crystal, case, functional, remark, total germanium spin population [electrons], total hafnium spin population [electrons], total oxygen spin population [electrons], total silicon spin population [electrons]
quartz-type germanium(IV) oxide, "defect pair of Ge-site Hf and Ge-site Si, charge state +1, total spin 1/2, approximate point group C1", PBEsol on HSE06 geometries, "HSE06, which gave the structure, may spread the hole too far", -0.01, -0.01, 1.03, -0.01